According to PBE+D3(BJ), VSnS4 (space group P-3m1, no. 164) has a theoretical bandgap energy of 0.00 eV.

At the RPBE level, TaPbS2 (space group P63/mmc, no. 194) (remark: doubtful) shows a near-Fermi-level density of states (DOS, window half-width ≈ 0.4 eV) of 0.308 states/eV per atom.

At the DFT-LDA level, InBr (space group Cmcm) shows a hole conductivity effective mass (directional harmonic mean) of 0.241 m_0.

According to AM05, Sr2ScReO6 (space group Fm-3m, no. 225) (remark: doubtful) has a net magnetization of 0.00 μB/atom.

At the SevenNet-l3i5 (machine-learned potential) level, Y2InN3 (space group Immm) shows an average volume per atom of 14.3 Å^3/atom.

At the r2SCAN meta-GGA level, Sn2S3Te (space group C2, no. 5) shows an average distance from Sn to its 4 nearest neighbors of 2.502 angstrom.

At the GGA-PBEsol level, NbMoTiVSi4 (space group Pmm2, no. 25) ((2,2) superlattice) shows a near-Fermi-level density of states (DOS, window half-width ≈ 0.4 eV) of 0.589 states/eV per atom.

According to GGA-PBE, MnFeCo6 (space group Pmm2, no. 25) ((2,2) superlattice) (remark: doubtful) has a ΔHf of 0.06 eV per atom.

At the GGA-PBEsol level, Cs2CdPbBr6 (space group P4/mmm, no. 123) ((1,1) superlattice) shows a compression modulus of 24 GPa.

According to PBE+D3(BJ), Zr2SSeTe2 (space group P3m1, no. 156) has a D_calc of 5.853 g/cm3, an average distance from each atom to its closest neighbor of 2.708 angstrom, a lattice parameter a of 3.786 angstrom, a c of 12.54 angstrom and an average distance from Zr to its 3 nearest neighbors of 2.607 angstrom.

According to PBE+D3(BJ), V2SSeTe2 (space group P3m1, no. 156) has a near-Fermi-level density of states (DOS, window half-width ≈ 0.4 eV) of 0.579 states/eV per atom, a spin polarisation near the Fermi level of -22.78 % and a largest local spin magnetic moment μ_spin of 0.726 μB.

According to DFT-LDA, RbAgY2F8 (space group P2/m, no. 10) ((1,1) superlattice) has a CBM effective mass of 0.60 m_0.

At the rSCAN level, TiWCo4Al2 (space group P4/mmm, no. 123) ((2,2) superlattice) shows a near-Fermi-level density of states (DOS, window half-width ≈ 0.4 eV) of 0.397 states/eV per atom, a spin polarisation near the Fermi level of 81.82 % and a largest local spin magnetic moment μ_spin of 1.325 μB.

According to HSEsol, a nanosheet of molybdenum disulfide (two monolayers stacked with a 180° twist, sulfur above molybdenum) has a theoretical bandgap energy of 1.79 eV.

According to GGA-PBE, niobium dioxyfluoride (space group P4/mmm, no. 123) has an average volume per atom of 15.5 Å^3/atom.

According to PET-OMat-S (machine-learned potential), YAl2SiGe (space group P3m1, no. 156) ((1,1) superlattice) has an average volume per atom of 20.6 Å^3/atom.

According to r2SCAN meta-GGA, Ca2PbSn5 (space group Pmmm, no. 47) has a theoretical bandgap energy of 0.00 eV.

According to optB88-vdW, SrCaN (space group P2/m, no. 10) ((1,1) superlattice) has an average volume per atom of 26.3 Å^3/atom.

According to PBE+D3, Li4In2SbAs (space group Pmma, no. 51) ((2,2) superlattice) (remark: doubtful) has a near-Fermi-level density of states (DOS, window half-width ≈ 0.4 eV) of 0.312 states/eV per atom.

According to r2SCAN meta-GGA, PbCdSeTe (space group R3m, no. 160) has an average volume per atom of 28.7 Å^3/atom.

At the rev-vdW-DF2 level, WMoSe2S2 (space group P-6m2) (2 + 2 superlattice) shows an average volume per atom of 19.5 Å^3/atom.

At the PET-OMAD-S (machine-learned potential) level, CuAu-ordered Ga2AsP (space group P-4m2) shows an average volume per atom of 21.4 Å^3/atom.

At the PW91 level, TiSnSe4 (space group I-4, no. 82) ((1,1) superlattice) shows a CBM effective mass of 0.64 m_0.

At the PET-MAD-S 1.6 (machine-learned potential) level, In2Ga4AsPSb4 (space group P3m1, no. 156) ((1,1) superlattice) shows an average volume per atom of 28.2 Å^3/atom.